r²SCAN+SOC gives a neutral Sb vacancy defect in tetragonal Ni5Ga2Sb (space group No. 139) (32 atoms/cell) a density of states within about 0.4 eV of the Fermi level of 0.656 states/eV per atom.
HSE12s predicts that a (010) film of Mg5CdS6 (about 11 Å thick ({110} on the underlying cubic axes), with Se for the outermost S) has a computed smallest direct gap of 1.806 eV.